Simulation summary

| crystal | symmetry | lab value | functional | remark | E_f [eV atom⁻¹] |
|---|---|---|---|---|---|
| GaAl3As2Sb2 | P3m1 | - | DFT (LDA) | - | -0.24 |
| ScInGaAl | Pmmm | - | RPA@r²SCAN | - | -0.38 |
| Sn3PbS3Se | Cm | - | AM05 | - | -0.43 |
| Hf2WS3Te3 | P3m1 | - | DFT (LDA) | doubtful: it includes the strain energy of another functional's geometry | -0.83 |
| Cd2Si2P3As | C2 | - | MACE-MPA-0 (machine-learned potential) | - | -0.20 |
| LaCuTe | P-6m2 | - | RPA@r²SCAN | - | -0.88 |
| BiInSb2S6 | R3m | - | SevenNet-l3i5+D3(BJ) (machine-learned potential) | - | -0.46 |
| 3R-MoS2 | R3m | MoS2 (P63/mmc): formation enthalpy = -0.95112 eV/atom (298 K) | r²SCAN+rVV10 | - | -1.07 |
| Cd2Mg2SeTe3 | R3m | - | DFT (r2SCAN) | - | -0.85 |
| Sr2Ca2Mg2Sb3As | Cm | - | DFT (PBEsol) | - | -0.98 |
| Sr2Al2Si2P3N3 | P1 | - | vdW-DF2 | - | -1.04 |
| CsRbYInO4 | P2/m | - | DFT (PBEsol) | - | -2.12 |